| compound | symmetry | functional | result |
|---|---|---|---|
| Rb2WBr4Cl2 | No. 12 | r2SCAN+U+rVV10 | hole mass 16° off the c-axis 1.6 m_0; m<sub>h</sub>* (16° from a*) 2.9 m_0; m<sub>h</sub>* along b 7.3 m_0 |
| Lu<sub>2</sub>MgCrO<sub>6</sub> | P-1 | r2SCAN+U | m*<sub>DOS</sub> (electrons) 8.0 m_0; conduction-band effective DOS at 300 K 5.6e+20 cm⁻³; energy separation to the next conduction band of the same spin 1.53 eV; hole eff. mass 5.7 m_0; effective hole mass for density of states calculations 8.9 m_0; N<sub>V</sub> (300 K) 6.7e+20 cm⁻³ |
| Ba<sub>2</sub>Ag<sub>2</sub>SeSF<sub>2</sub> | P4mm | r²SCAN | basal-plane hole effective mass 0.70 m_0 |
| Ru2Rh3Pt4 | C2/m | r²SCAN | nearest-neighbour spacing d(Ru–Ru) 2.62 Å; shortest Ru–Pt distance 2.64 Å; shortest Ru–Rh distance 2.65 Å; shortest Rh–Pt distance 2.69 Å; nearest-neighbour spacing d(Rh–Rh) 2.69 Å |
| Ag<sub>2</sub>HgO<sub>2</sub> | P4<sub>3</sub>2<sub>1</sub>2 | r²SCAN | shortest Hg–O distance 2.04 Å; shortest Ag–O distance 2.10 Å |
| La2Cu3Ga | Pmm2 | r²SCAN | ρλ product along the least favorable axis 25.3 ×10⁻¹⁶ Ω m² |
| Zr<sub>3</sub>Mn | P4/mmm | r²SCAN | Zr 4d partial density of states at the Fermi level per eV per Zr atom 0.92; Mn 3d partial density of states at the Fermi level per eV per Mn atom 0.50 |
| Y<sub>2</sub>SnAt<sub>2</sub> | R-3m | r2SCAN+rVV10 | electron mass m* in the basal (ab) plane 0.25 m_0; effective mass of electrons along the crystallographic c axis 24 m_0 |